Formula & Symmetry & Case & Theory & ΔH_sol(Ge) [eV] & Enthalpy of solution of Ge at saturation [eV] & V(cell with one Ge solute) − V(pristine cell) [Å³] \\
\hline
Co8 Ir1 & #139 & dilute solid solution of germanium & r2SCAN meta-GGA & -0.01 & 0.66 & -2.5 \\
Co1 V5 & #65 & dilute solid solution of germanium & r2SCAN meta-GGA & -1.12 & 0.52 & 5.0 \\
Al1 Co6 Si1 & #123 & dilute solid solution of germanium & r2SCAN meta-GGA & -0.32 & -0.11 & 0.5 \\